Computed values

Task: estimate the DFT (PBEsol) result for a (110) film of Hf2Au (about 9 Å thick, with Cu for the outermost Au).
Answer: density of states within about 0.2 eV of the Fermi level 1.248 states/eV per atom

Task: estimate the DFT (PBE) result for the (0001) face of quartz-type germanium oxide (7.6 Å thin film).
Answer: electron affinity 5.75 eV

Q: What does HSE06@PBE give for InAl2N3 (#6)?
A: The computed band gap is 2.70 eV.

Q: What does vdW-DF-cx give for the (010) face of tantalum(V) oxide (#65) (6.5 Å thin film)?
A: The electron affinity is 3.71 eV.
Measurements on Ta2O5 (phase not stated) find an electron affinity of 3.3 eV.

Q: What does DFT (PBEsol) give for a (0001) film of VSi2 (about 11 Å thick) (remark: doubtful)?
A: The work function is 4.21 eV.

Task: estimate the SevenNet-l3i5 (machine-learned potential) result for MgZnSe2 (P63mc).
Answer: formation energy -0.97 eV per atom

Q: What does MACE-MPA-0 (machine-learned potential) give for V substituting for Ta in TaSi3C4 (P3m1) (1 in 4)?
A: The substitution energy is -0.49 eV.

Q: What does DFT (PBEsol) give for Sn4Si3GeO16 (#71)?
A: The mean distance from Si to its 6 nearest neighbours is 1.831 Å.

Q: What does r2SCAN meta-GGA give for the (10-10) face of Ga3AlIn2N6 (#157) (9.9 Å thin film)?
A: The electron affinity is 3.98 eV.

Q: What does PW91 give for the point defect Zr_Ta⁰ (site 3 of 3) in Zr2Ta5C7 (#12) (28-atom cell, chemical potentials of the pure elements) (remark: doubtful: it includes the strain energy of another functional's geometry)?
A: The formation energy is -0.41 eV.

Task: estimate the DFT (PBE) result for the point defect N_S in CdZnSSe (#156) (ε_biaxial = -1%, strain plane (0001) in the ordered-cell basis, doping level 1/9).
Answer: lattice constant a 4.079 Å, lattice constant c 6.724 Å, mean distance from the doped site to its 4 nearest neighbours 2.135 Å and change in volume per atom -1.290 %

Q: What does PBE+D3(BJ) give for a 2D sheet of BaZrTe6 (#38) (1L nanosheet)?
A: The formation energy is -0.63 eV per atom.